r²SCAN predicts that H on O's site in MgO in Fm-3m (charge +1) has a separation between the hydrogen atom and each of its 6 nearest magnesium atoms of 2.20 Å and a force constant k of the H–Mg stretch (6 nearest Mg atoms) of -0.4 eV/Å².